Calculated properties

| Compound | Symmetry | System | Functional | Remark | Formation energy [eV] |
|---|---|---|---|---|---|
| Zr3AlC | Cmcm | neutral C interstitial, 30-atom cell, from the pure elements | r2SCAN meta-GGA | - | -0.34 |
| trigonal K₃TiTa₂O₉ | P3̄m1, trigonal | neutral V_Ta defect, 30-atom host supercell, chemical potentials taken from the elemental phases | r2SCAN+rVV10 | doubtful: the cell, or its vacuum, may be too small for this result | 19.32 |
| monoclinic Sr₂Au₂Sb | C2/m, monoclinic | neutral Auᵢ defect, 30-atom host supercell, chemical potentials taken from the elemental phases | PET-OMAD-S (machine-learned potential) | - | 0.83 |
| tetragonal Ca₂La₂Ru | P4/mmm, tetragonal | neutral Ca_La defect, 30-atom host supercell, chemical potentials taken from the elemental phases | HSE06 hybrid DFT | doubtful: it includes the strain energy of another functional's geometry | 0.25 |
| tetragonal ScIr₂NiB | P4/mmm, tetragonal | neutral V_Sc defect, 30-atom host supercell, chemical potentials taken from the elemental phases | HSE06 hybrid DFT | doubtful: it includes the strain energy of another functional's geometry | 6.38 |
| triclinic In₆NP₂As₃ | P1, triclinic | neutral V_P defect (site 1 of 2), 24-atom host supercell, chemical potentials taken from the elemental phases | HSE06 hybrid DFT | doubtful: it includes the strain energy of another functional's geometry | 1.97 |
| rhombohedral W₄Ni₉ | R3̄m, rhombohedral | neutral V_Ni defect (6-fold site), 52-atom host supercell, Ni-rich regime | HSE06 hybrid DFT | doubtful: it includes the strain energy of another functional's geometry | 1.19 |
| orthorhombic SiGe | Pmm2, orthorhombic | neutral V_Si defect (site 1 of 5), 64-atom host supercell, Ge-rich regime | HSE06 hybrid DFT | doubtful: it includes the strain energy of another functional's geometry | 3.67 |
| rhombohedral Ca₂PtNi₃ | R3̄m, rhombohedral | neutral Cᵢ defect, 24-atom host supercell, chemical potentials taken from the elemental phases | mBEEF | doubtful: it includes the strain energy of another functional's geometry | 0.25 |
| orthorhombic LiScTi₂O₆ | Pmc2₁, orthorhombic | neutral Ti_Sc defect, 40-atom host supercell, chemical potentials taken from the elemental phases | r2SCAN+D3(BJ)-ATM | - | 2.24 |
| tetragonal TiWRu₃Co₃ | P4̄m2, tetragonal | neutral Ru_Ti defect, 32-atom host supercell, chemical potentials taken from the elemental phases | HSE06 hybrid DFT | doubtful: it includes the strain energy of another functional's geometry | 2.06 |
| triclinic Hf₂Mo₂C₃ | P1̄, triclinic | neutral V_C defect (next to 3 Hf and 3 Mo), 35-atom host supercell, chemical potentials taken from the elemental phases | rev-vdW-DF2 | doubtful: it includes the strain energy of another functional's geometry | 1.90 |